Simulation summary

At the r2SCAN on r2SCAN+rVV10 geometries level, a surface Al atom (bonded to 3 O, and to F of the adsorbate; 0.3 Å above the adsorbate-free surface's top heavy atom; one of 3 alike) beside intact adsorbed TiF4 on Al2O3(0001) (α phase, clean surface) (adsorbed at an areal density of 0.73/nm²) (remark: partly dissociated, with a bond stretched by over 18%) shows an initial-state Bader charge of Al (no core hole) of 2.48 e and a Bader charge on Al in the core-hole state, including the charge of the hole of 2.98 e.